Within r²SCAN-L, W2AlPt (#47) is found to have a density of states within about 0.2 eV of the Fermi energy of 0.501 states/eV per atom and an average electron speed at the Fermi level of 3.454 10⁵ m/s.
Within DFT-HSE06, NiMoSb2 (#194) is found to have a density of states within about 0.2 eV of the Fermi energy of 0.282 states/eV per atom, a G_VRH of 72.79 GPa, an E_Hill of 187.2 GPa, a C11 of 204.2 GPa, a C12 of 101.2 GPa and a C13 of 119.5 GPa.
WIrCoCu (#216) (at p = 4 GPa) was studied in DFT-PBEsol, where its density of states within about 0.2 eV of the Fermi energy equals 0.594 states/eV per atom, its average electron speed at the Fermi level equals 2.679 10⁵ m/s, its near-EF spin polarization equals 50.45 % and its highest spin moment of any atom equals 0.913 μ_B.
Pt3Si (C2/m) (+1.5% biaxial strain in the (001) plane, other dimensions held) was studied in DFT-HSE06, where its density of states within about 0.2 eV of the Fermi energy equals 0.146 states/eV per atom.
Pd2CuGa (#123) (+1.6% biaxial strain parallel to (001), zero out-of-plane strain) was studied in HISS, where its density of states within about 0.2 eV of the Fermi energy equals 0.149 states/eV per atom, its total energy per atom referenced to zero strain equals 7.483 meV atom⁻¹ and its direction-averaged in-plane stress σip (positive for tension) equals 5.176 GPa.
VPd3 (#194) was studied in MVS, where its density of states within about 0.2 eV of the Fermi energy equals 0.753 states/eV per atom, its near-EF spin polarization equals 67.94 % and its highest spin moment of any atom equals 1.307 μ_B.
Within DFT (LDA), InGaNSb (#156) is found to have a density of states within about 0.2 eV of the Fermi energy of 0.205 states/eV per atom.
Within DFT (LDA), Ca5PdAg4 (#123) (+1% strain applied along the [100] axis) is found to have a density of states within about 0.2 eV of the Fermi energy of 0.586 states/eV per atom, a total energy per atom referenced to zero strain of 0.395 meV atom⁻¹ and a uniaxial stress (tension positive) of 0.410 GPa.